BiInSe₂ [C2/m]
functional: r2SCAN+rVV10
net moment: 0.00 μB/atom

LaInSe₃ [Cmcm]
functional: r2SCAN+rVV10
energy of formation: -1.52 eV/atom

ordered Ta₀.₅Nb₀.₅Sb [I4/mmm]
functional: r2SCAN+rVV10
energy of formation: -0.16 eV/atom

Nd₃Co₁₁B₄ [P6/mmm]
functional: DFT-r2SCAN
energy of formation: -0.19 eV/atom